Computed values

HfZrO₄ in I4₁md, Ti substitutional on Hf, on 1 of 4 sublattice sites by r2SCAN+D3(BJ)-ATM => substitution energy 1.6 eV
Sr-åkermanite (Sr2MgSi2O7) in P-421m, Rb substituting for Sr, 1 in 8 by r2SCAN+rVV10 => substitution energy 5.9 eV
Be12Fe in I4/mmm, Pt substituting for Fe, 1 in 4 by r2SCAN meta-GGA => substitution energy -1.5 eV
Nb₂W₂S₅Se₃ in Pm, Sb substitutional on Se (site 1 of 3), on 1 of 6 sublattice sites by rVV10 => substitution energy 1.9 eV
half-Heusler NiMnSb in F4̄3m, Pd substitutional on Ni, on 1 of 8 sublattice sites by PET-OMat-S (machine-learned potential) => substitution energy -0.1 eV
Ti₃GaN₂ in P6₃/mmc, C substitutional on N, on 1 of 16 sublattice sites by r2SCAN meta-GGA => substitution energy 1.5 eV
Ta₂NbW₃C₆ in Cm, Hf substitutional on W (site 2 of 3), on 1 of 6 sublattice sites by rSCAN (remark: doubtful: it includes the strain energy of another functional's geometry) => substitution energy 0.2 eV
Ti₃V₃C₅N in P4/mmm, P substitutional on C (site 3 of 3), on 1 of 20 sublattice sites by PET-OMat-S (machine-learned potential) => substitution energy 1.9 eV
Mg₄LaZn₈ in C2/m, Li substitutional on Mg, on 1 of 8 sublattice sites by DFT (PBEsol) => substitution energy -0.1 eV
auricupride (AuCu₃), Al substitutional on Cu, on 1 of 24 sublattice sites by SevenNet-l3i5 (machine-learned potential) => substitution energy -0.8 eV
Rh2Pd in P-3m1, Zn substituting for Pd, 1 in 9 by r2SCAN meta-GGA => substitution energy -1.2 eV
Cd₄ZnS₄Se in Imm2, Ag substitutional on Cd (site 4 of 4), on 1 of 12 sublattice sites by r2SCAN meta-GGA => substitution energy 2.3 eV
chalcopyrite CuGaS2 in I-42d, Li substituting for Ga, 1 in 8 by DFT (PBEsol) => substitution energy 0.3 eV
CuAu-ordered CuInS₂ in P4̄m2, Mn substitutional on Cu, on 1 of 8 sublattice sites by r2SCAN+rVV10 => substitution energy -0.1 eV
chalcopyrite MgSnSb₂, Cu substitutional on Mg, on 1 of 10 sublattice sites by optB86b-vdW (remark: doubtful: it includes the strain energy of another functional's geometry) => substitution energy 1.2 eV
Mg₂Cd₃S₅ in R3̄m, Al substitutional on Cd (site 2 of 2), on 1 of 9 sublattice sites by HSE06 hybrid DFT (remark: doubtful: it includes the strain energy of another functional's geometry) => substitution energy 0.0 eV